Simulation summary

formula, space group, case, theory, remark, result, observed
Tb6Pt4Sn3, I4/mcm, -, r2SCAN meta-GGA, 4f moments left out, net moment 0.08 μB/atom, -
Co7IrAs16O48, C2/m, -, r²SCAN+U, the magnetic order is undecided, net moment 0.03 μB/atom, -
CdZn(NH2)F3, Cmc21, -, "derived from HSE06, and from the study of self-trapping (r²SCAN, with the carrier's self-interaction removed), with any spin-orbit correction", -, "calculated band gap, with any spin-orbit shift, less the depth of the self-trapped hole's level 1.87 eV", -
Al3AsP2, Cmc21, -, HSE06 hybrid DFT, -, calculated band gap 2.57 eV, -
Cs2S3O10, P-1, -, HSE06 hybrid DFT, -, calculated least direct gap 7.23 eV, -
Ba23Pt11Au2O36, Pm, -, r2SCAN meta-GGA, -, calculated band gap 0.00 eV, -
Au2Re2Ta3 (001), #139, -, r2SCAN meta-GGA, -, adsorption energy of whole H2O in r2SCAN -0.30 eV, -
Nb2Ta2C3Sb2, #164, -, r2SCAN meta-GGA, -, net moment 0.00 μB/atom, -
Th13N14, #166, -, r2SCAN meta-GGA, -, surface energy of the lowest termination of the easiest face 0.90 J/m²; work function of the lowest termination of the easiest face 3.91 eV, -
geikielite (magnesium titanate), -, -, HSE06 hybrid DFT, -, calculated least direct gap 5.33 eV, band gap 3.7 eV (298 K)
Be7C2N2, Pmma, -, r2SCAN meta-GGA, -, volume 6.7 Å³/atom, -
CaLu2O4, Pnma, site: Lu, "PBEsol, at the ground state's structure", -, estimated depth of Ce³⁺'s 5d level below the conduction band 0.53 eV, -
ScCsSe2 (0001), #194, -, r²SCAN+rVV10, -, surface energy 0.55 J/m2, -
Zn2MoO4, P4122, -, r2SCAN meta-GGA, -, calculated least direct gap 0.46 eV, -
In3CuSe5, #1, -, HSE06 hybrid DFT, -, calculated band gap 1.19 eV, In3CuSe5 (phase not stated): band gap 1.23 eV
Al2Au14Ni43 (0001), #147, -, r2SCAN meta-GGA, -, adsorption energy of O by r2SCAN 2.83 eV; adsorption energy of OOH by r2SCAN 4.39 eV; adsorption energy of O less that of OOH by r2SCAN -1.56 eV, -